Simulation summary

| Crystal | Space group | Functional | Volume [Å³/atom] |
|---|---|---|---|
| triclinic C13H16I2N4O | P-1, triclinic | r²SCAN+rVV10 | 11.0 |
| cubic Tl4Pa3SbO12 | Im-3m, cubic | DFT (r2SCAN) | 15.8 |
| hexagonal Rb3MnH8 | P63mc, hexagonal | DFT (r2SCAN) | 15.7 |
| monoclinic Li4BiCuO6 | C2, monoclinic | DFT (r2SCAN) | 9.6 |